Computed values

reaction Zn(Me-amd)* → Zn* + Me-amd* on Ru(0001), Me-amd: N,N'-dimethylacetamidinate by RPBE//rev-vdW-DF2 => activation barrier from the adsorbed reactant 0.01 eV
dissociation of adsorbed PF into adsorbed F and P on Mo(110) by r2SCAN+rVV10//rev-vdW-DF2 (remark: the same calculation in rev-vdW-DF2 missed its lab check) => activation barrier from the adsorbed reactant 0.60 eV
Al(CH₃)Cl₂(a) → AlCl₂(a) + CH₃(a) on the rhodium (111) surface by rev-vdW-DF2 (remark: this method missed its lab check) => activation barrier from the adsorbed reactant 0.07 eV, energy of the transition state relative to the gas-phase reactant -1.99 eV
bond scission of adsorbed NH₃ that gives NH₂* and H* on iridium (211) by rev-vdW-DF2 (remark: this method missed its lab check) => activation barrier from the adsorbed reactant 0.92 eV, energy of the transition state relative to the gas-phase reactant -0.54 eV